Calculated properties

At the PET-MAD-S 1.6 (machine-learned potential) level, the neutral V_{Ba} defect in BaZn₃Ga₄ in P4/mmm (relative to the pure elements, supercell of 32 atoms) shows a formation energy of 3.39 eV.
At the OFR2 level, the neutral V_{Mo} defect (site 1 of 2) in NbMo₅Pt₂ in P4̄m2 (relative to the pure elements, supercell of 32 atoms) (remark: doubtful: it includes the strain energy of another functional's geometry) shows a formation energy of 1.80 eV.
At the DFT (r2SCAN) level, a neutral C interstitial in Ir3Cu in C2/m (36-atom cell, Ir-rich) (remark: doubtful) shows a formation energy of 1.80 eV.
At the SevenNet-0 (machine-learned potential) level, the neutral V_{O} defect (site 3 of 4) in Be₂La₂O₅ in C2/c (relative to the pure elements, supercell of 36 atoms) shows a formation energy of 6.99 eV.
According to DFT (r2SCAN), the neutral Mn_{Fe} defect (site 2 of 3) in MnFe₃B₄ in Pmm2 (relative to the pure elements, supercell of 32 atoms) has a formation energy of -0.54 eV.
At the LAK level, a neutral Ta vacancy in TiTa2Mo3 in P4/mmm (24-atom cell, from the pure elements) (remark: doubtful: it includes the strain energy of another functional's geometry) shows a formation energy of 4.01 eV.
At the AM05 level, the neutral Sn_{Ge} defect in SnGeTe₂ in Fdd2 (relative to the pure elements, supercell of 32 atoms) (remark: doubtful: it includes the strain energy of another functional's geometry) shows a formation energy of -0.46 eV.
According to MACE-MPA-0 (machine-learned potential), the neutral Gaᵢ defect in MgGa₃ in Pm3̄m (Ga-rich environment, 32 atoms per supercell) has a formation energy of 0.61 eV.
According to DFT (LDA), the neutral Geᵢ defect in NaInGe in F4̄3m (relative to the pure elements, supercell of 24 atoms) has a formation energy of 1.70 eV.
At the hybrid DFT (HSE06) level, the neutral V_{S} defect in CdHgSTe in I2₁2₁2₁ (relative to the pure elements, supercell of 32 atoms) (remark: doubtful: it includes the strain energy of another functional's geometry) shows a formation energy of 1.72 eV.
At the r2SCAN+SOC level, the neutral V_{In} defect in La₅Ag₂In in I4/mcm (relative to the pure elements, supercell of 32 atoms) (remark: doubtful: it includes the strain energy of another functional's geometry) shows a formation energy of 2.43 eV.
According to DFT-PBEsol, the neutral Sbᵢ defect in In₄Ga₂As₃Sb₃ in P3m1 (relative to the pure elements, supercell of 36 atoms) has a formation energy of 1.59 eV.
At the DFT (r2SCAN) level, the neutral V_{P} defect (next to 1 Au, 1 P and 2 Pd) in Pd₃AuP₈ in R3̄ (relative to the pure elements, supercell of 24 atoms) shows a formation energy of 1.52 eV.
According to DFT (r2SCAN), a neutral Ca vacancy in CaCu2Ga3 in P6/mmm (36-atom cell, from the pure elements) has a formation energy of 3.05 eV.
According to SevenNet-0 (machine-learned potential), the neutral V_{Ge} defect in half-Heusler NbIrGe (relative to the pure elements, supercell of 48 atoms) has a formation energy of 2.79 eV.
At the PET-MAD-S 1.6 (machine-learned potential) level, the neutral V_{Nb} defect (site 2 of 5) in Nb₁₄WZn in P4/mmm (relative to the pure elements, supercell of 32 atoms) shows a formation energy of 2.30 eV.
At the DFT (LDA) level, the neutral V_{Mg} defect (next to 1 S and 3 Se) in Mg₃Zn₄S₂Se₅ in R3m (relative to the pure elements, supercell of 42 atoms) (remark: doubtful: it includes the strain energy of another functional's geometry) shows a formation energy of 5.10 eV.
According to hybrid DFT (HSE06), the neutral Cu_{Ag} defect in Ti₃AgCu₄ in Pmm2 (relative to the pure elements, supercell of 32 atoms) (remark: doubtful: it includes the strain energy of another functional's geometry) has a formation energy of -0.36 eV.
According to optB88-vdW, the neutral V_{Te} defect (next to 4 Ni) in AuNi₅Te₈ in I4̄m2 (relative to the pure elements, supercell of 28 atoms) (remark: doubtful: it includes the strain energy of another functional's geometry) has a formation energy of 1.91 eV.
At the DFT-PBEsol level, the neutral Ruᵢ defect in RuTlTeO₆ in P312 (relative to the pure elements, supercell of 27 atoms) shows a formation energy of 1.29 eV.
At the DFT-PBEsol level, the neutral V_{O} defect (next to 4 Nb) in Nb₆Mn₃O₁₁ in P3̄m1 (relative to the pure elements, supercell of 40 atoms) (remark: not the ground state) shows a formation energy of 6.32 eV.
At the PET-OMAD-S (machine-learned potential) level, a neutral Ti-on-Nb antisite in TiNb2Zn6 in P6/mmm (27-atom cell, from the pure elements) shows a formation energy of -0.53 eV.
At the SevenNet-0 (machine-learned potential) level, the neutral Xeᵢ defect in MgHfO₃ in R3̄ (relative to the pure elements, supercell of 70 atoms) shows a formation energy of 11.07 eV.
At the DFT (r2SCAN) level, a neutral O vacancy (next to 1 Sn and 3 Zn) in MgZn3Sn2O8 in Imm2 (28-atom cell, from the pure elements) shows a formation energy of 4.36 eV.